Computed values

Formula & System & Method & Remark & Result \\
\hline
a-SiO$_2$ with an OH site density of 4.1 sites/nm² & reaction O-H* + AlMe2(OiPr) → O-AlMe(OiPr)* + CH4 (AlMe2(OiPr) = isopropoxodimethylaluminium) at a full inhibitor layer of acetic acid (bound by AcOH + OH* → C2H3O2* + H2O; 3.4 per nm²), 1.45 nm² supercell & r²SCAN+rVV10 & not checked against measurements; an unconfirmed saddle; one patch of a glass that a learned potential made; the slab has a lower form & apparent barrier (transition state vs. separated reactants) -0.30 eV; ΔE‡ (from the adsorbed state) 1.16 eV; TS energy on the inhibited surface relative to that on the uninhibited surface, each at its best site 0.92 eV \\
amorphous Si3N4 with 4.3 NH2 and 4.3 NH per nm² & reaction [C2H3O2]* + Ru(dmpd)2 → dmpd* + [C2H3O2]Ru(dmpd) (Ru(dmpd)2 = bis(2,4-dimethylpentadienyl)ruthenium) at a full inhibitor layer of acetic acid (bound by AcOH + NH2* → C2H3O2* + NH3; 4.3 per nm²), 1.16 nm² cell & ωB97M-V//r²SCAN+rVV10 & not checked against measurements; from a constrained structure, not a true saddle; its edge-sharing tetrahedra may be unusually reactive; one patch of a glass that a learned potential made; the slab has a lower form & apparent barrier (transition state vs. separated reactants) 4.66 eV; ΔE‡ (from the adsorbed state) 5.61 eV \\
amorphous SiN:H containing 20 at.% hydrogen (modeled as Si$_{44}$N$_{62}$H$_{26}$) & reaction Si-H + H2S → Si-SH + H2 of one molecule with one Si-H bond, lowest of all such bonds tested & PBE0-D3(BJ) on r²SCAN+rVV10 geometries & barely checked against measurements; the glass is a bond-switching model; probably about 0.2 eV too low, to judge by coupled cluster on molecules & relative TS energy ΔE$_{TS}$ (w.r.t. the gas-phase reactant and guest-free glass) 0.95 eV \\
amorphous SiO_x network with stoichiometry x = 1.75 (represented by Si$_{40}$O$_{70}$) & reaction Si-Si + HF → Si-F + H-Si of one molecule with one Si-Si bond, lowest of all such bonds tested & rev-vdW-DF2 on r²SCAN+rVV10 geometries & barely checked against measurements; the glass is a bond-switching model; probably about 0.2 eV too low, to judge by coupled cluster on molecules; a higher saddle may lie on the way & relative TS energy ΔE$_{TS}$ (w.r.t. the gas-phase reactant and guest-free glass) 1.10 eV \\
amorphous phase of HfSiO$_4$ & reaction Hf-O + H2O → Hf-OH + H-O of one molecule with one Hf-O bond, average of 3 typical bonds & r²SCAN+rVV10 & barely checked against measurements; a learned potential made the glass; probably about 0.2 eV too low, to judge by coupled cluster on molecules; the search is unsure in glasses with a metal; many such bonds gave no path; at some sites the attacked bond doesn't fully break & relative TS energy ΔE$_{TS}$ (w.r.t. the gas-phase reactant and guest-free glass) 0.27 eV \\
a-Al$_2$O$_3$ with an OH site density of 7.2 sites/nm² & reaction O-H* + MoCl5 → O-MoCl4* + HCl at a full inhibitor layer of (dimethylamino)trimethylsilane (bound by SiMe3(NMe2) + H* → SiC3H9* + C2H7N; 2.7 per nm²), 1.11 nm² supercell & r²SCAN+rVV10 & not checked against measurements; one patch of a glass that a learned potential made; the slab has a lower form & apparent barrier (transition state vs. separated reactants) 0.52 eV; ΔE‡ (from the adsorbed state) 1.19 eV; TS energy on the inhibited surface relative to that on the uninhibited surface, each at its best site 1.83 eV; ΔE, separated reactants → adsorbed products 0.14 eV; reaction energy including product desorption, relative to the separated reactants -0.26 eV \\
clean Cu(111) & reaction [CH3O3S]* + Ru(tmm)(CO)3 → [CH3O3S]Ru(tmm)(CO)2* + CO (Ru(tmm)(CO)3 = tricarbonyl(trimethylenemethane)ruthenium) at a full inhibitor layer of methanesulfonic acid (bound by MeSO3H → CH3SO3* + ½ H2; 5.4 per nm²), 1.48 nm² supercell & r²SCAN+rVV10 & not checked against measurements; an unconfirmed saddle; the reference layer relaxed to a lower form & apparent barrier (transition state vs. separated reactants) 1.48 eV; ΔE‡ (from the adsorbed state) 1.98 eV \\
bare TiN(100) surface & reaction RuCp2 → C10H9Ru* + H* (by C-H scission, with the H going to the surface's N; RuCp2 = bis(cyclopentadienyl)ruthenium) at a full inhibitor layer of butanethiol (bound by BuSH → C4H9S* + ½ H2; 5.6 per nm²), 1.78 nm² supercell & rev-vdW-DF2//r²SCAN+rVV10 & not checked against measurements; from a constrained structure, not a true saddle; the inhibitors move aside, over an unknown barrier; the reference layer relaxed to a lower form & apparent barrier (transition state vs. separated reactants) 6.41 eV; ΔE‡ (from the adsorbed state) 6.80 eV; TS energy on the inhibited surface relative to that on the uninhibited surface, each at its best site 5.99 eV \\